Crystal & Symmetry & System & Method & Remark & Result \\
\hline
LaHg5Sr4 & P4/mmm & - & r²SCAN & - & density of states within about 0.2 eV of the Fermi energy 0.677 states/eV per atom \\
Cs2UO2Cl4 & C2/m & - & HSE06 & - & computed direct band gap 4.263 eV \\
Sn2GaAu2 & Cmc2_1 & - & HSE12s & - & density of states within about 0.2 eV of the Fermi energy 0.225 states/eV per atom \\
GaLaTeSe & Pm & - & M06-HF & - & computed E_gap 5.12 eV \\
IrTi5 & P4/mmm & - & PBEsol & - & atomic volume 15.9 A^3/atom \\
Ru3GaC & Pm-3m & - & SOGGA & - & atomic volume 12.5 A^3/atom \\
Au7Ni3 & C2/m & - & r²SCAN & - & density 16.68 g/cm³; lattice parameter a 14.19 Å; avg. NN distance at the Au site (12 neighbors) 2.808 Å \\
Ca6Sr & R-3 & - & PET-OMat-S (machine-learned potential) & - & atomic volume 43.7 A^3/atom \\
TiMo4STe9 & Cm & - & r2SCAN+rVV10 & - & density of states within about 0.4 eV of the Fermi energy 0.336 states/eV per atom \\
Na2YSbO4 & P2/m & - & DD-PBE0 & - & computed E_gap 2.61 eV \\
B4SbAsP2 & Pm & strained +4.5% in shear between [010] and [001] & r²SCAN & - & computed direct band gap 0.770 eV \\
C5H10CdN4O4S2 & P2_12_12_1 & P = 2 GPa & r2SCAN+D3(BJ) & without LO-TO splitting & top zone-centre optical mode 3576 cm-1 \\